At the r2SCAN meta-GGA level, F_i in monoclinic hafnium oxide (total magnetic moment 2 μB for q = +1 and 1 μB for q = 0, metastable configuration at q = 0) (remark: the same atoms are lower as another defect; one charge would lose its carrier to a band) shows a mass-weighted displacement ΔQ between charge states +1 and 0 of 3.14 amu^½ Å and a maximum displacement of any atom between the q = +1 and q = 0 geometries of 0.32 Å.
At the DD-r²SCAN level, C_i in quartz (silica) [P3221] (spin magnetic moments of 0 and 1 μB in charge states 0 and -1, respectively) shows a mass-weighted displacement ΔQ between charge states 0 and -1 of 6.08 amu^½ Å and a maximum displacement of any atom between the q = 0 and q = -1 geometries of 0.65 Å.
At the r2SCAN meta-GGA level, the H_i–P_Si center in β-silicon nitride (spin magnetic moments of 1 and 0 μB in charge states -1 and -2, respectively) (remark: it has rearranged away from the named sites; one charge is never the lowest (negative U)) shows a mass-weighted displacement ΔQ between charge states -1 and -2 of 2.08 amu^½ Å and a maximum displacement of any atom between the q = -1 and q = -2 geometries of 0.25 Å.